Calculated properties

IrAgIn4 in I4/mcm was studied in r²SCAN, where its compression modulus equals 87 GPa. Within r²SCAN, AlIr2Mg2 in P4/mbm, #127 is found to have a compression modulus of 130 GPa.